DFT results

Formula & Space group & Functional & E$_{f}$ [eV/atom] \\
\hline
BiSb & Fm$\bar{3}$m & DFT-PBEsol & 0.03 \\